First-principles data

r2SCAN meta-GGA gives Be-doped orthorhombic Pbcn Hf0.5Zr0.5O2 with 3.12% of cation sites doped and charge-compensating O vacancies on 1.56% of O sites (no applied stress, one SQS realization with cell contents Zr16Hf15BeO63) (remark: not checked against measurements) an energy relative to the polar orthorhombic Pca2_1 phase of 50.6 meV per formula unit.

PBEsol + Boltzmann transport with electron-phonon scattering gives tetragonal Mg2Rh [I4/mmm, #139] (remark: the same calculation in r2SCAN missed its lab check on Hall coefficients for a constant mean free path) an ordinary Hall coefficient R0 at 295 K in a weak field parallel to a (negative for electron-like carriers) of 0.560 ×10⁻¹⁰ m³/C, a low-field ordinary Hall coeff. (295 K, B ∥ c, n-type negative) of 2.72 ×10⁻¹⁰ m³/C, an ordinary Hall effect (OHE) coefficient averaged over orientations at 295 K (weak field, negative for electrons) of 1.28 ×10⁻¹⁰ m³/C and a lattice-scattering-limited Hall mobility at 295 K based on averages over directions of 21 cm²/(V s).